Within r2SCAN, Mn2FeCo2IrAl2 (P-4m2) is found to have a bulk modulus B_0 of 162 GPa.
Li3Pr2(BO3)3 (P21/c) was studied in r2SCAN, where its bulk modulus B_0 equals 108 GPa.
Y2Rh3CuGe4 (P-4m2) was studied in r2SCAN, where its bulk modulus B_0 equals 139 GPa.
Sr3FeN3 (P63/m) was studied in r2SCAN, where its bulk modulus B_0 equals 61 GPa.
ScPtZn3 (Pm-3m) was studied in r2SCAN, where its bulk modulus B_0 equals 120 GPa.
Within r2SCAN, Zr2RhZn16 (R3m) is found to have a bulk modulus B_0 of 116 GPa.
Fe3Rh4Zn (Pmmm) was studied in r2SCAN, where its bulk modulus B_0 equals 210 GPa.
ZrSi2O6 (C2/c) was studied in r2SCAN, where its bulk modulus B_0 equals 100 GPa.
Within r2SCAN, MgRuB (Fddd) is found to have a bulk modulus B_0 of 169 GPa.
Ti3Zn2In2 (Cmmm) was studied in r2SCAN, where its bulk modulus B_0 equals 103 GPa.
Within r2SCAN, VCoAl2 (P4/mmm) is found to have a bulk modulus B_0 of 158 GPa.
LiEuAs (Pnma) was studied in r2SCAN, where its bulk modulus B_0 equals 43 GPa.
Ca3In2Ga (P-3m1) was studied in r2SCAN, where its bulk modulus B_0 equals 39 GPa.
Within r2SCAN+rVV10, Ba3Ag4As4 (Immm) is found to have a bulk modulus B_0 of 61 GPa.
KZn(HPO4)(H2PO4)·H2O (P-1) was studied in r2SCAN, where its bulk modulus B_0 equals 29 GPa.
Within r2SCAN, LiGaSi2O6 (C2/c) is found to have a bulk modulus B_0 of 130 GPa.
Within r2SCAN, MgGaAlF6 (P312) is found to have a bulk modulus B_0 of 45 GPa.
CsLiS (P4/nmm) was studied in r2SCAN+rVV10, where its bulk modulus B_0 equals 26 GPa.
Within r2SCAN, HfMnZn4 (F-43m) is found to have a bulk modulus B_0 of 106 GPa.
MgFeSn2O6 (P1) was studied in r2SCAN+U, where its bulk modulus B_0 equals 162 GPa.
La3Ge3Br2 (C2/m) was studied in r2SCAN+rVV10, where its bulk modulus B_0 equals 61 GPa.
Within r2SCAN+U, Mg4W2O9 (C2/c) is found to have a bulk modulus B_0 of 158 GPa.
Within r2SCAN, MnRhP2 (Pmc21) is found to have a bulk modulus B_0 of 114 GPa.
Zr5RuSb3 (P63/mcm) was studied in r2SCAN, where its bulk modulus B_0 equals 118 GPa.